Computed values

## reactant complex of the gas-phase oxidative addition Ir(MeCp) + CH3CH2I → Ir(C2H5)(MeCp)I, triplet
PBE0-D3(BJ)//ωB97X-D3(BJ) results
remark: not checked against measurements; strong spin-orbit coupling is left out
enthalpy at 298 K relative to the separated reactants: -150.4 kJ/mol